{"compound": "Ba8Sb5S", "space_group": "I-4", "method": "r²SCAN+rVV10", "formation energy [eV atom⁻¹]": -1.44}
{"compound": "PtCeSbH", "space_group": "#156", "method": "r²SCAN", "formation energy [eV atom⁻¹]": -1.01}